DFT results

diffusion of the pair of substitutional Ti and a vacancy on Si sites along the (211) twin boundary in C11b WSi2
functional: RPBE
remark: not checked against measurements
E_seg relative to the same defect in bulk WSi2 (negative = bound): -1.70 eV